hafnon (HfSiO₄), Cl_O; DD-RSH-CAM; nearest-neighbour Cl–Si distance, charge state +1 2.05 angstrom; Cl dopant offset from the lattice site at q = +1 0.15 angstrom; nearest-neighbour Cl–Hf distance, charge state -1 2.38 angstrom; Cl dopant offset from the lattice site at q = -1 0.23 angstrom
beta-MoSi₂ in P6₂22, Clᵢ; DD-RSH-CAM; nearest-neighbour Cl–Si distance, charge state +1 2.13 angstrom; nearest-neighbour Cl–Si distance, charge state -1 2.07 angstrom